Computed values

compound & case & functional & remark & Ga 2p3/2 BE (vs. E$_{vac}$ of the adsorbate-free surface, one-point calibration to experiment) [eV] \\
\hline
a-InGaZnO$_{4}$ functionalized with OH at 6.9 groups/nm² & surface Ga atom (bonded to 3 O, and to C of the adsorbate; 1.1 Å below the adsorbate-free surface's top heavy atom) beside intact adsorbed C2H4, coverage 0.86 per nm² & HSE06 ΔSCF on r2SCAN+rVV10 geometries & its lab check passed, but had no case like this; one small patch, and a learned potential made the glass; the surface is metastable, as it has a lower form; its calibration, in a metal, may not carry over; a bond of the surface opens & 1121.85 \\